DFT results

crystal	space group	system	functional	remark	surface energy σ [J/m2]
KTaSb₂O₆	Pmm2, no. 25	(010) surface	DFT (r2SCAN)	-	0.43
bismuth scandium oxide (BiSc₂O₂)	I4/mmm, no. 139	(103) surface	DFT (r2SCAN)	-	0.81
Ga4SbSi3P3N12	P-43n	(110) surface	DFT (r2SCAN)	may be polar	2.18
HfTaC2	P4/mmm	(001) surface	DFT (r2SCAN)	-	1.85
intermetallic NiAg₅Al₂	P4/mmm, no. 123	(001) surface, spin-unpolarized	DFT (r2SCAN)	-	0.95
Cs3GaO3	P21/c	(110) surface	DFT (r2SCAN)	-	0.28
Sr2CaWO6	P21/c	(011) surface	DFT (r2SCAN)	perhaps lowered by a distortion	1.24
CaTiPd2Bi2	I-42d	(211) surface	DFT (r2SCAN)	may be polar	1.04